Calculated properties

Q: What does rev-vdW-DF2 give for Cl substituting for Te in kotulskite (PdTe) in P63/mmc (1 in 24) (remark: doubtful)?
A: The electronic density of states near the Fermi level (within about 0.4 eV) is 0.459 states/eV per atom.

Task: estimate the DFT (PBEsol) result for CoPdNi<sub>2</sub> in #187.
Answer: electronic density of states near the Fermi level (within about 0.4 eV) 1.226 states/eV per atom, degree of spin polarisation around E<sub>F</sub> -65.38 % and maximum site-projected spin moment 1.819 μ_B

Task: estimate the DFT (PBEsol) result for Hf<sub>5</sub>ZrO<sub>6</sub> in #174.
Answer: atomic volume 12.3 Å^3/atom

Q: What does DFT (PBEsol) give for a (101)-oriented surface of Mg<sub>4</sub>GaSn in #123 (7.6 Å slab)?
A: The surface energy is 0.61 J/m2.

Task: estimate the TM result for a (11-20)-oriented surface of TiPo in #194 (7.4 Å slab) (remark: doubtful: it includes the strain energy of another functional's geometry).
Answer: surface energy 0.76 J/m2

Q: What does DFT (r2SCAN) give for a neutral missing La atom in LaY<sub>5</sub>Al<sub>4</sub> in #123 (40-atom supercell)?
A: The electronic density of states near the Fermi level (within about 0.4 eV) is 0.663 states/eV per atom.

Q: What does hybrid DFT (HSE06) give for Sc substituting for Ti (12-fold site) in TiW in #146 (1/16 substitution)?
A: The ΔE<sub>sub</sub> is 0.86 eV.

Task: estimate the r²SCAN+rVV10 result for Zr<sub>2</sub>Ni<sub>2</sub>Ag in #127 (remark: doubtful: it includes the strain energy of another functional's geometry).
Answer: E<sub>f</sub> -0.37 eV atom⁻¹

Q: What does DFT (LDA) give for Mg<sub>2</sub>Y<sub>2</sub>Cu in #72?
A: The electronic density of states near the Fermi level (within about 0.2 eV) is 0.842 states/eV per atom.

Task: estimate the MACE-MPA-0 (machine-learned potential) result for a neutral Ru antisite on the Rh site (next to 12 Rh) in RuRh<sub>7</sub> in #225 (supercell size: 32 atoms, chemical potential limit: Rh-rich).
Answer: defect formation enthalpy ΔH<sub>f</sub> -0.14 eV

Task: estimate the DFT (LDA) result for Pd substituting for Cu in Cu2Al3 in P-3m1 (1 in 12) (remark: doubtful: it includes the strain energy of another functional's geometry).
Answer: ΔE<sub>sub</sub> -1.72 eV

Task: estimate the DFT (PBEsol) result for BaScCuTe<sub>3</sub> in #11.
Answer: atomic volume 29.3 Å^3/atom

Q: What does DD-RSH-CAM give for P substituting for N in Th<sub>2</sub>NAsO in #156 (1/6 substitution)?
A: The calculated max. energy gap near E<sub>F</sub> is 1.701 eV and the calculated energy gap between occupied and unoccupied states is 1.701 eV.

Q: What does HISS give for TiAu<sub>4</sub> in #87?
A: The electronic density of states near the Fermi level (within about 0.4 eV) is 0.439 states/eV per atom.

Q: What does DFT (PBEsol) give for Ag<sub>3</sub>PTe<sub>4</sub> in #31?
A: The G<sub>VRH</sub> is 13.08 GPa, the Hill-averaged Young's modulus is 35.78 GPa, the Poisson's ratio (Voigt–Reuss–Hill average) is 0.368, the aggregate compressional wave velocity V<sub>P</sub> is 3.188 km/s, the isotropic aggregate V<sub>S</sub> is 1.459 km/s and the Debye temperature (elastic) is 158.9 K.

Task: estimate the mTASK result for Al<sub>5</sub>As<sub>3</sub>PSb in #8.
Answer: calculated band gap E<sub>g</sub> 1.89 eV

Task: estimate the DFT (r2SCAN) result for ordered Sn<sub>1.5</sub>Si<sub>1.5</sub>N<sub>4</sub> in #9.
Answer: highest Γ-point phonon frequency of the simulation cell 995.7 1/cm

Q: What does HSE12s+SOC give for the (100) surface of Ba2GaSnAs in P21/m (15.0 Å film)?
A: The valence band maximum below the vacuum level is 3.03 eV.

Q: What does MGGAC give for Sn<sub>7</sub>Ge<sub>4</sub>Si in #156?
A: The electronic density of states near the Fermi level (within about 0.4 eV) is 0.046 states/eV per atom.

Task: estimate the rVV10 result for a neutral missing Sn atom (site 1 of 3) in TiSn<sub>3</sub>NbS<sub>10</sub> in #156 (45-atom supercell).
Answer: electronic density of states near the Fermi level (within about 0.4 eV) 0.489 states/eV per atom

Q: What does hybrid DFT (HSE06) give for P substituting for S (site 6 of 7) in W<sub>3</sub>MoS<sub>7</sub>Se in #6 (1/28 substitution)?
A: The calculated max. energy gap near E<sub>F</sub> is 0.985 eV and the calculated energy gap between occupied and unoccupied states is 0.000 eV.

Q: What does hybrid DFT (HSE06) give for the (110) surface of Ir4CoAl5 in P4/mmm (8.4 Å film) (remark: doubtful)?
A: The work function Φ is 5.05 eV.

Task: estimate the DFT (PBEsol) result for a (100)-oriented surface of Co<sub>2</sub>Ni<sub>3</sub>Cu<sub>2</sub> in #107 (3.7 Å slab).
Answer: mean nearest-neighbour (NN) spacing 2.335 Å, film thickness measured between the outermost atomic centers 2.430 Å and smallest interatomic separation 2.121 Å

Task: estimate the PET-OMAD-S (machine-learned potential) result for monoclinic AlNbO<sub>4</sub> in #12.
Answer: atomic volume 11.8 Å^3/atom

Task: estimate the PET-OMat-S+D3(BJ) (machine-learned potential) result for a sheet of CdPSe<sub>2</sub>S in #12 (layer count 2).
Answer: cleavage energy E<sub>cl</sub> 0.30 J/m2

Q: What does MS1 give for a (100)-oriented surface of SnSe<sub>3</sub> in #11 (11.2 Å slab)?
A: The valence band maximum below the vacuum level is 4.86 eV.

Task: estimate the HSEsol result for ordered GaP<sub>0.4</sub>Sb<sub>0.6</sub> in #44.
Answer: electron effective mass m* 0.07 mₑ

Q: What does v2-sregTM give for a neutral B interstitial in Ca3AuAl3Ge2 in P31m (27-atom cell)?
A: The electronic density of states near the Fermi level (within about 0.4 eV) is 0.265 states/eV per atom.

Q: What does EAM (force field) give for Cu<sub>2</sub>Co<sub>8</sub>Ni in #12?
A: The Debye temperature (elastic) is 401.6 K.

Task: estimate the MACE-MPA-0 (machine-learned potential) result for Bi2Ir in C2/m, No. 12.
Answer: atomic volume 27.3 Å^3/atom

Task: estimate the rMS-RPBEl result for the (11-20) surface of PdSe in R3m (21.2 Å film) (remark: doubtful: it includes the strain energy of another functional's geometry).
Answer: surface energy 0.30 J/m2

Q: What does DFT (r2SCAN) give for D022 TaAl<sub>3</sub> in #139?
A: The electronic density of states near the Fermi level (within about 0.4 eV) is 0.156 states/eV per atom.